product complex of the gas-phase abstraction Rh(acac)3 + OH → Rh(CH3C(O)CHC(CH2)O)(acac)2 + H2O, doublet; acac: acetylacetonate; PW6B95-D3(BJ)//ωB97X-D3(BJ) (remark: not checked against measurements); H − H(separated reactants) at 298 K: -125.5 kJ/mol
reactant complex of the gas-phase reaction CoCp(CO) + Si(NH2)4 → CoH(NHSi(NH2)3)Cp(CO), triplet; second reactant: a molecular model of an amino group; surface modeled: silicon nitride; PBE0-D3(BJ)//ωB97X-D3(BJ) (remark: not checked against measurements); H − H(separated reactants) at 298 K: -61.2 kJ/mol